Calculated properties

| formula | symmetry | method | energy separation ΔE to the next valence band [eV] |
|---|---|---|---|
| A-type Pr2O3 | P-3m1 | r²SCAN | 0.18 |
| C11H14N2O7S | P21 | r2SCAN+rVV10 | 0.00 |